Computed values

ωB97X-D3(BJ) gives gaseous PbOCl⁺ (singlet, rearranged, cation of: chlorooxolead) a Hirshfeld atomic charge of Pb of 1.08 e, a Hirshfeld atomic charge of O of -0.25 e and a Hirshfeld atomic charge of Cl of 0.17 e.
ωB97X-D3(BJ) gives gaseous PbI2⁻ (doublet, anion of: lead diiodide) a Hirshfeld atomic charge of Pb of -0.11 e, a q_Hirshfeld per I atom of -0.45 e, a Hirshfeld ρs(Pb) of 0.87 and a Hirshfeld spin population per I atom of 0.07.
ωB97X-D3(BJ) predicts that gaseous PbCl2 (name: lead dichloride) has a Hirshfeld atomic charge of Pb of 0.58 e and a q_Hirshfeld per Cl atom of -0.29 e.
ωB97X-D3(BJ) predicts that gaseous PbMe4 (name: tetramethyllead) has a Hirshfeld atomic charge of Pb of 0.49 e and a Hirshfeld group charge of each methyl ligand of -0.12 e.
ωB97X-D3(BJ) gives gaseous PbCl3⁻ (singlet, anion of: lead trichloride) a Hirshfeld atomic charge of Pb of 0.29 e and a q_Hirshfeld per Cl atom of -0.43 e.
ωB97X-D3(BJ) gives gaseous Pb(OH)⁻ (triplet, anion of: hydroxolead) a Hirshfeld atomic charge of Pb of -0.56 e, a net Hirshfeld charge of the hydroxide ligand of -0.44 e, a Hirshfeld ρs(Pb) of 1.91 and a Hirshfeld spin population of the OH ligand of 0.09.
ωB97X-D3(BJ) predicts that gaseous PbF3⁺ (singlet, cation of: lead trifluoride) has a Hirshfeld atomic charge of Pb of 1.38 e and a q_Hirshfeld per F atom of -0.12 e.
ωB97X-D3(BJ) predicts that gaseous PbO2 (name: lead dioxide) has a Hirshfeld atomic charge of Pb of 0.89 e and a q_Hirshfeld per O atom of -0.44 e.
ωB97X-D3(BJ) predicts that gaseous PbMe⁺ (singlet, cation of: methyllead) has a Hirshfeld atomic charge of Pb of 1.02 e and a Hirshfeld charge of the methyl ligand of -0.03 e.
ωB97X-D3(BJ) gives gaseous PbI4⁺ (doublet, cation of: lead tetraiodide) a Hirshfeld atomic charge of Pb of 0.39 e, a minimum Hirshfeld atomic charge q(I) of 0.12 e, a maximum Hirshfeld atomic charge q_max(I) of 0.18 e, a Hirshfeld ρs(Pb) of 0.01, a lowest Hirshfeld atomic spin density among the I atoms of -0.01 and a highest Hirshfeld-partitioned spin population at a single I center of 0.50.
ωB97X-D3(BJ) gives gaseous PbOCl2⁺ (doublet, cation of: dichlorooxolead) a Hirshfeld atomic charge of Pb of 0.97 e, a Hirshfeld atomic charge of O of -0.07 e, a q_Hirshfeld per Cl atom of 0.05 e, a Hirshfeld ρs(Pb) of 0.02, a Hirshfeld ρs(O) of 1.02 and a Hirshfeld spin population per Cl atom of -0.02.
ωB97X-D3(BJ) gives gaseous PbOCl2⁻ (doublet, anion of: dichlorooxolead) a Hirshfeld atomic charge of Pb of 0.27 e, a Hirshfeld atomic charge of O of -0.40 e, a q_Hirshfeld per Cl atom of -0.44 e, a Hirshfeld ρs(Pb) of 0.02, a Hirshfeld ρs(O) of 0.95 and a Hirshfeld spin population per Cl atom of 0.01.